Simulation summary

AgSnSe [P21/c] by r²SCAN+rVV10 -> colour CIELAB (L*) 71, colour CIELAB (a*) 0.00, colour CIELAB (b*) -3, colour CIELAB (C*) 3
LaAg4Au [F-43m] by r2SCAN meta-GGA -> states at the Fermi level 0.42 per eV per atom
Cs2KAg2Br7 [I4/mmm] by r²SCAN+rVV10 -> mean Bader basin volume (Cs) 38.8 Å³, mean Bader basin volume (K) 23.2 Å³, mean Bader basin volume (Ag) 16.8 Å³, mean Bader basin volume (Br) 36.5 Å³
Rh3Ir2Pd [P4/mmm] by r2SCAN meta-GGA -> states at Fermi level with spin-orbit coupling 1.21 per eV per atom
CaLaMg2Sn2 [P-3m1] by r2SCAN meta-GGA -> colour CIELAB (L*) 75, colour CIELAB (a*) 2, colour CIELAB (b*) -2, colour CIELAB (C*) 3
La3In2Ga [P-3m1] by r2SCAN meta-GGA (remark: metallic, and in good metals electrons carry most of the heat) -> bulk over shear modulus 2.23, longitudinal sound speed 3.55 km/s, transverse sound speed 1.88 km/s, mean sound speed 2.10 km/s, Debye temperature 202 K, minimum lattice thermal conductivity 0.42 W/(m K)
La2PtAs [Cmcm] by r²SCAN+rVV10 -> mean Bader basin volume (La) 22.4 Å³, mean Bader basin volume (Pt) 30.3 Å³, mean Bader basin volume (As) 33.7 Å³
Sr4AgAu2 [Cm] by r2SCAN meta-GGA -> plasma frequency 2.41 eV, rms Fermi velocity 3.42 ×10⁵ m/s, resistivity times mean free path 31.3 ×10⁻¹⁶ Ω m², lowest plasma frequency 2.19 eV, highest plasma frequency 2.68 eV, resistivity times mean free path along best axis 26.4 ×10⁻¹⁶ Ω m²
SrFe4Am3O12 [Pm] by HSE06 hybrid DFT -> calculated least direct gap 0.68 eV
SrNiZn2 [R3m] by r2SCAN meta-GGA -> nearest neighbours (Ni–Zn) 2.45 Å, nearest neighbours (Zn–Zn) 2.51 Å, nearest neighbours (Sr–Ni) 2.98 Å
Sr2Pt2Sn [Immm] by r2SCAN meta-GGA -> electrons per atom (filled shells, Pt 5d) 9.3, band centre from the Fermi level (filled shells, Pt 5d) -2.98 eV, electrons per atom (filled shells, Sn 5s) 1.6, band centre from the Fermi level (filled shells, Sn 5s) -7.48 eV, electrons per atom (filled shells, Sn 5p) 3.4, band centre from the Fermi level (filled shells, Sn 5p) -2.57 eV
Ba2RhPdBi4 [Amm2] by r²SCAN+rVV10 -> field gradient Vzz (Rh) -0.46 ×10²¹ V/m², field gradient's asymmetry (Rh) 0.91, field gradient Vzz (Pd) 1.53 ×10²¹ V/m², field gradient's asymmetry (Pd) 0.65, quadrupole coupling size (Pd) 24.4 MHz, highest NQR line (Pd) 6.83 MHz
TlV2TeO8 [C2/m] by r2SCAN meta-GGA -> states at Fermi level with spin-orbit coupling 0.19 per eV per atom
NpOsSi [Pnma] by r2SCAN meta-GGA -> field gradient Vzz (Si) 1.81 ×10²¹ V/m², field gradient's asymmetry (Si) 0.90
Fr2KCrF6 [Fm-3m] by r²SCAN+U shifted to the HSE06 gap -> onset of direct absorption at 10 per μm 8.46 eV, direct absorption at 589 nm 0.00 per μm, efficiency of an ideal solar cell 0.5 μm thick by direct absorption 0.0 %
Y4ScZn5 [P4/mmm] by r2SCAN meta-GGA -> unscreened plasma energy of free electrons 3.86 eV, least unscreened plasma energy over polarisations 3.08 eV, lowest plasmon 12.85 eV, sunlight absorbed by an opaque piece 48 %, daylight through a 10 nm film 27 %, width of hyperbolic range 0.00 eV